Calculated properties

Cu2Sb2Sr [P4/nmm], (110) surface, 4.5 Å film by PBEsol -> work function 3.89 eV
MnO2, slab cut parallel to the (100) plane, about 9 Å thick, with S for the outermost O by r2SCAN -> net magnetic moment 1.00 μB/atom
ordered In0.5Al0.5Sb [R3m], v_Al^{0}, 28-atom cell, from the pure elements by SevenNet-l3i5 (machine-learned potential) -> formation energy 1.09 eV
SeTl [I4/mcm], (101) surface, 10.3 Å film by PBE (remark: doubtful: the cells may differ in a second way, such as a distortion that only some of them made, so their differences needn't come from the stated change) -> electron affinity 4.33 eV